| Crystal | Space group | Case | experimental value | Method | Remark | Result |
|---|---|---|---|---|---|---|
| Bi2Se3 | - | two-dimensional structure | - | DFT-LDA | - | ionization energy 6.1 eV |
| Ta2Nb2VN5 | C2/m | - | - | SevenNet-l3i5 (machine-learned potential) | - | volume 11 Å³ per atom |
| Ni2Au | #71 | - | - | DFT (PBEsol) | - | density of states within about 0.2 eV of the Fermi level 1.626 states/eV per atom; mean Fermi velocity 2.218 10⁵ m/s; spin polarisation near the Fermi level -74.15 %; largest spin moment on one atom 0.475 μB; Drude plasma energy (mean over directions) 5.588 eV; resistivity times mean free path, ρλ (mean over directions) 6.118 10⁻¹⁶ Ω m² |
| AsAl3B2N6 | #156 | pressurized to 3 GPa | - | r²SCAN+rVV10 | doubtful | density of states within about 0.4 eV of the Fermi level 0.206 states/eV per atom |
| TiSnO3 | #38 | pressurized to 10 GPa | - | PET-OMAD-S (machine-learned potential) | - | volume 11 Å³ per atom |
| GaAl3N4 | C2/m | +2% biaxial strain in the (001) plane | - | AM05 | - | electron effective mass 0.32 electron masses |
| rock-salt SnSe | Fm-3m | +1.5% uniaxial strain along [001], other dimensions held | - | DFT (PBEsol) | without LO-TO splitting | highest zone-center phonon 35 cm⁻¹ |
| Hf3Zr5N8 | P-6m2 | +1.5% uniaxial strain along [0001] | - | DFT-LDA | - | density of states within about 0.4 eV of the Fermi level 0.270 states/eV per atom; energy relative to the unstrained cell 3.893 meV/atom; uniaxial stress, positive in tension 7.593 GPa |
| NiPdIr2Si4 | #6 | applied [100]–[010] shear of +1.5% | - | DFT (PBE) | - | density of states within about 0.2 eV of the Fermi level 0.261 states/eV per atom; energy relative to the unstrained cell 0.846 meV/atom; shear stress 1.267 GPa |
| VGaS2Se2 | #10 | - | - | r²SCAN+rVV10 | doubtful: it includes the strain energy of another functional's geometry | formation energy -0.6 eV per atom |
| cubic ZnTe | - | - | shear modulus 23 GPa (polycrystal, 298 K), Young's modulus 61.1 GPa, C11 72.2 GPa (cubic), C12 40.9 GPa (cubic), C44 30.8 GPa (cubic) | DFT (PBEsol) | - | shear modulus (Hill average) 24.19 GPa; Young's modulus (Hill average) 62.60 GPa; elastic constant C11 71.61 GPa; elastic constant C12 40.24 GPa; elastic constant C44 32.34 GPa |
| Al4Se3S | #156 | - | - | rVV10 | - | hole mass (harmonic mean over directions) 0.436 m_e |
| Li2GeMoO6 | #148 | applied [11-20]–[1-100] shear of +3% | - | PET-OMat-S (machine-learned potential) | - | energy relative to the unstrained cell 3.133 meV/atom; shear stress 3.355 GPa |
| WSSe | - | two-dimensional structure | - | HSE06 hybrid DFT | doubtful | electron affinity 3.8 eV |
| beta-quartz GeO2 | - | - | GeO2 (rutile, P42/mnm): optical gap 5.35 eV (direct-allowed transition) | DFT (PBE) | - | calculated smallest direct gap 3.433 eV |
| TiBi2MgO6 | #148 | under biaxial strain of -3% in the (0001) plane | - | DFT (PBEsol) | - | calculated band gap 2.4 eV |